Crystal  Symmetry  Case  Functional  Formation energy [eV]
Ga2TeSe  P-1  neutral Ga vacancy (site 2 of 4), 32-atom cell, from the pure elements  PET-OMat-S+D3(BJ) (machine-learned potential)  1.7